the aqueous oxidation of the Si-Ge bond of Si(GeH3)2(OH)-GeH3 (a cluster model of SiGe) by H2O2 with F⁻, 3 further explicit waters, etchant at 1 mol/L, its parts already together, multistep oxidation
functional: LC-ωPBE-D3(BJ)/SMD//B3LYP-D4
remark: this method missed its lab check; the change with temperature is unreliable; ωB97M-V's barriers for Ge and SiGe are far above those from measured etch rates
log₁₀(k$_{TST}$/s⁻¹) per bond (80 °C, [preassociated etchant] = 1 M): -4.3

aqueous-phase Si-N cleavage by HF + H$_{3}$PO$_{4}$ in Si(NH$_{2}$)F$_{2}$-NHSiH$_{3}$ (SiN cluster model), 3 additional explicit water molecules, 1 M preassociated etchant, associative pathway
functional: LC-ωPBE-D3(BJ)/SMD//B3LYP-D4
remark: this method missed its lab check; the change with temperature is unreliable; probably overstates the barrier, as another protonated group would leave first; ωB97M-V's Si-N barriers are far below those from measured etch rates
log₁₀(k$_{TST}$/s⁻¹) per bond (80 °C, [preassociated etchant] = 1 M): -0.3
log₁₀(k$_{TST}$/s⁻¹) per bond (160 °C, [preassociated etchant] = 1 M): 2.3

H$_{3}$O⁺-assisted cleavage of the Si–O bond by H$_{3}$PO$_{4}$ in water for the Si(OSiH$_{3}$)$_{2}$(OH)-OH cluster model of SiO$_{2}$, 3 additional explicit water molecules, 1 M preassociated etchant, associative pathway
functional: r²SCAN-D4/SMD//B3LYP-D4
remark: this method missed its lab check; the change with temperature is unreliable
log₁₀(k$_{TST}$/s⁻¹) per bond (80 °C, [preassociated etchant] = 1 M): 0.2
log₁₀(k$_{TST}$/s⁻¹) per bond (160 °C, [preassociated etchant] = 1 M): 0.6

aqueous-phase H$_{2}$SO$_{5}$ oxidation of the SiF$_{3}$-SiH$_{3}$ cluster model of Si at its Si-Si bond, microsolvated by 3 additional waters, 1 M etchant with its components preassociated, oxidation via a stepwise route
functional: LC-ωPBE-D3(BJ)/SMD//B3LYP-D4
remark: this method missed its lab check; the change with temperature is unreliable
log₁₀(k$_{TST}$/s⁻¹) per bond (80 °C, [preassociated etchant] = 1 M): -1.6
log₁₀(k$_{TST}$/s⁻¹) per bond (130 °C, [preassociated etchant] = 1 M): -1.0

the aqueous cleavage of the Si-O bond of Si(OH)2F-OSiH3 (a cluster model of SiO2) by HF, 1 further explicit water, etchant at 1 mol/L, associative path
functional: r²SCAN-D4/SMD//B3LYP-D4
remark: this method missed its lab check; the change with temperature is unreliable
log10 of the Eyring rate constant per bond (s⁻¹) at 80 °C and 1 M etchant: 4.4

aqueous reaction of water with the ZrO$_{2}$ model cluster Zr(OH)$_{3}$-OZr(OH)$_{3}$ that breaks the Zr–O bond, 4 extra explicit H2O, pure water, hydrolysis reaction
functional: r²SCAN-D4/SMD//B3LYP-D4
remark: this method missed its lab check; the change with temperature is unreliable; the metal has fewer neighbors than in many solids, so may react far more easily than its film; the metal may hold too few waters; ωB97M-V's barriers on metals are below measured ones; forms with a further bridge, which can be much lower, were left out
log₁₀(k$_{TST}$/s⁻¹) per bond (pure H₂O, 80 °C): 6.1
log₁₀(k$_{TST}$/s⁻¹) per bond (pure H₂O, 160 °C): 7.3

oxidation of the Si–Ge bond in the SiGe cluster model SiH$_{3}$-GeH$_{3}$ by ClO⁻ in water, single-step oxidation in 1 M etchant, 3 extra water molecules treated explicitly
functional: PBE0-D3(BJ)/SMD//B3LYP-D4
remark: this method missed its lab check; the change with temperature is unreliable; only the oxidant's O transfer was searched, and its Cl transfer may be much faster; ωB97M-V's barriers for Ge and SiGe are far above those from measured etch rates
log10 of the Eyring rate constant per bond (s⁻¹) at 80 °C and 1 M etchant: 3.4

Si-N bond cleavage in Si(NHSiH$_{3}$)(NH$_{2}$)$_{2}$-NHSiH$_{3}$ (silicon nitride cluster model) by HO$_{2}$⁻ in water, O-O bond of HO$_{2}$⁻ retained, microsolvated by 3 extra waters, 1 mol/L etchant, associative route
functional: r²SCAN-D4/SMD//B3LYP-D4
remark: this method missed its lab check; the change with temperature is unreliable; ωB97M-V's Si-N barriers are far below those from measured etch rates
log10 of the Eyring rate constant per bond (s⁻¹) at 80 °C and 1 M etchant: 5.1

the aqueous cleavage of the Si-C bond of SiF3-CH2OH (a cluster model of a low-k film, as made or after a plasma) by HF2⁻, 3 further explicit waters, etchant at 1 mol/L, associative path
functional: ωB97M-V/C-PCM//B3LYP-D4
remark: this method missed its lab check; the change with temperature is unreliable
log10 of the Eyring rate constant per bond (s⁻¹) at 80 °C and 1 M etchant: -3.1

wet-etch step in which aqueous OH⁻ breaks the Ti-O bond of the TiO$_{2}$ cluster model Ti(OH)$_{3}$-OTi(OH)$_{3}$, 1 extra explicit H2O, 1 M etchant, hydrolysis
functional: PBE0-D3(BJ)/SMD//B3LYP-D4
remark: this method missed its lab check; the change with temperature is unreliable; the metal has fewer neighbors than in many solids, so may react far more easily than its film; the metal may hold too few waters; with so few waters the barrier may be far off; ωB97M-V's barriers on metals are below measured ones; forms with a further bridge, which can be much lower, were left out
log10 of the Eyring rate constant per bond (s⁻¹) at 80 °C and 1 M etchant: 8.0

Si–Si bond oxidation in SiH$_{2}$(SiH$_{3}$)-SiH$_{3}$ (Si cluster model) by aqueous HO$_{2}$⁻, non-concerted oxidation, 1 mol dm⁻³ etchant, no further explicit water molecules
functional: ωB97M-V/C-PCM//B3LYP-D4
remark: this method missed its lab check; the change with temperature is unreliable; with so few waters the barrier may be far off
log10 of the Eyring rate constant per bond (s⁻¹) at 80 °C and 1 M etchant: 7.2

aqueous cleavage of the Hf-O bond of Hf(OH)3-OTi(OH)3 (a cluster model of doped or mixed HfO2) by acid hydrolysis with H3O⁺, explicit solvation by 3 extra waters, 1 molar etchant, hydrolytic mechanism
functional: PBE0-D3(BJ)/SMD//B3LYP-D4
remark: this method missed its lab check; the change with temperature is unreliable; the metal has fewer neighbors than in many solids, so may react far more easily than its film; the metal may hold too few waters; ωB97M-V's barriers on metals are below measured ones; forms with a further bridge, which can be much lower, were left out
log10 of the Eyring rate constant per bond (s⁻¹) at 80 °C and 1 M etchant: 1.9
log10 of the Eyring rate constant per bond (s⁻¹) at 160 °C and 1 M etchant: 3.7

wet-etch step in which aqueous NH$_{2}$O⁻ breaks the Si-H bond in silicon native oxide (modeled as the cluster Si(OSiH$_{3}$)$_{2}$(SiH$_{3}$)-H), microsolvated by 3 extra waters, 1 mol/L etchant, associative route
functional: ωB97M-V/C-PCM//B3LYP-D4
remark: this method missed its lab check; the change with temperature is unreliable
log10 of the Eyring rate constant per bond (s⁻¹) at 80 °C and 1 M etchant: 5.1

aqueous-phase H$_{2}$SO$_{5}$ oxidation of the Si(SiH$_{3}$)$_{3}$-SiH$_{3}$ cluster model of Si at its Si-Si bond, concerted oxidation pathway, 3 extra explicit waters, 1 mol L⁻¹ pre-associated etchant
functional: LC-ωPBE-D3(BJ)/SMD//B3LYP-D4
remark: this method missed its lab check; the change with temperature is unreliable
log₁₀(k$_{TST}$/s⁻¹) per bond (80 °C, [preassociated etchant] = 1 M): -10.4
log₁₀(k$_{TST}$/s⁻¹) per bond (130 °C, [preassociated etchant] = 1 M): -8.7

the aqueous cleavage of the Ge-Ge bond of Ge(GeH3)(OH)F-GeH3 (a cluster model of germanium) by OH⁻, 3 further explicit waters, etchant at 1 mol/L, associative path
functional: ωB97M-V/C-PCM//B3LYP-D4
remark: this method missed its lab check; the change with temperature is unreliable; ωB97M-V's barriers for Ge and SiGe are far above those from measured etch rates
log10 of the Eyring rate constant per bond (s⁻¹) at 80 °C and 1 M etchant: 2.9

aqueous-phase Si-N cleavage by HF + HCl in Si(NH$_{2}$)(OH)$_{2}$-NHSiH$_{3}$ (SiN cluster model), 3 additional explicit water molecules, 1 M preassociated etchant, associative pathway
functional: PBE0-D3(BJ)/SMD//B3LYP-D4
remark: this method missed its lab check; the change with temperature is unreliable; probably overstates the barrier, as another protonated group would leave first; rough, as its top isn't a saddle; ωB97M-V's Si-N barriers are far below those from measured etch rates
log₁₀(k$_{TST}$/s⁻¹) per bond (80 °C, [preassociated etchant] = 1 M): 9.7